Calculated properties

Formula  System  Functional  Remark  Electron affinity E(optimized neutral) − E(optimized anion) [eV]
gaseous ZrCl3(NHMe2)  name: trichloro(dimethylamine)zirconium  ωB97M-V//ωB97X-D3(BJ)  not checked against measurements; a ground state's spin is unsure; spin-contaminated  0.79